rhombohedral Ag₃AuS₂ (R3̄m), (213̄1) facet
functional: DFT-r2SCAN
surface formation energy: 0.27 J/m^2

spinel MgGa2O4 (Fd-3m)
functional: DFT-r2SCAN
computed band gap: 4.05 eV

orthorhombic ordered HgTe₀.₅S₀.₅ (Pna2₁), (320) facet
functional: r2SCAN+rVV10
surface formation energy: 0.25 J/m^2

cubic Cu₃Sc (Pm3̄m)
functional: DFT-r2SCAN
net spin moment: 0.00 μB per atom

tetragonal CuFe₃Hf₄ (P4/mmm)
functional: DFT-r2SCAN
remark: the magnetic order is undecided
net spin moment: 0.07 μB per atom

Fe2P2O7 (P21/c)
functional: r2SCAN+U
E_f: -2.23 eV atom⁻¹

β-lead(II) oxide, Na substitutional on Pb (NaPb)
functional: r2SCAN+rVV10, against HSE06's band edges
energy of the defect's acceptor level (E_VBM = 0): 0.55 eV
deepest defect level measured from the nearest band edge: 0.55 eV

Ca4Co3O10 (P21/c)
functional: DFT-r2SCAN
mass density: 4.36 g/cm³
signed distance to the hull of all other phases (positive above): 18 meV per atom
atomization energy per atom: 5.15 eV atom⁻¹